## Ti at the Σ5 (310)[001] symmetric tilt grain boundary in bcc W, substituting for W, 3.15 solute atoms per nm²
PBEsol + Landauer transport results
remark: the same calculation in r2SCAN missed its lab check on pure metals' clean boundaries; the solute hardly binds there; the solute's site lies off the boundary plane; may not be converged
segregation-induced change in GB specific resistance: 0.14 fΩ m²
ASR (area-specific resistance): 1.16 fΩ m²
mean electron reflection probability: 52.6 %
specific Landauer conductance (per unit area): 0.4514 ×10¹⁵ S/m²

## H at the Σ5 (210)[001] symmetric tilt grain boundary of Al (fcc), interstitial segregant, 2.8 atoms/nm² of boundary
r2SCAN + Landauer transport results
remark: this method missed its lab check on pure metals' clean boundaries; may not be converged
segregation-induced change in GB specific resistance: 0.048 fΩ m²
ASR (area-specific resistance): 0.485 fΩ m²
mean electron reflection probability: 40.7 %
specific Landauer conductance (per unit area): 0.8382 ×10¹⁵ S/m²

## Ru at the Σ13 (320)[001] symmetric tilt grain boundary in fcc Cu, substituting for Cu, 4.34 solute atoms per nm²
r2SCAN + Landauer transport results
remark: this method missed its lab check on pure metals' clean boundaries; what a magnetic solute adds depends strongly on the functional; the functionals differ on the solute's moment; may not be converged
segregation-induced change in GB specific resistance: 0.443 fΩ m²
ASR (area-specific resistance): 0.560 fΩ m²
mean electron reflection probability: 39.5 %
specific Landauer conductance (per unit area): 0.7054 ×10¹⁵ S/m²

## Zn at the coherent twin boundary of a Σ3 (111)[1-10] symmetric tilt bicrystal of fcc Ir, substitutional solute on the Ir site, 5.21 atoms nm⁻²
LAK + Landauer transport results
remark: the same calculation in r2SCAN missed its lab check on pure metals' clean boundaries; may not be converged
segregation-induced change in GB specific resistance: 0.534 fΩ m²
ASR (area-specific resistance): 0.634 fΩ m²
mean electron reflection probability: 54.1 %
specific Landauer conductance (per unit area): 0.8536 ×10¹⁵ S/m²